First-principles data

## reaction Ru(chd)(CO)3* → Ru(chd)(CO)2* + CO* on Ru(0001) precovered with 7.5 O per nm², 1.59 nm² cell, chd: 1,3-cyclohexadiene
harmonic transition-state theory on rev-vdW-DF2 results
remark: this method missed its lab check on clean surfaces' barriers; may be too fast, as any rise to the separated fragments isn't counted
log10 k$_{fwd}$ (s⁻¹) at 200 °C: 8.6
log10 k$_{fwd}$ (s⁻¹) at 300 °C: 9.4
log10 k$_{fwd}$ (s⁻¹) at 400 °C: 9.9
log10 of the probability of reaction per impinging gas molecule at 300 °C, provided the layer does not block it: 0.0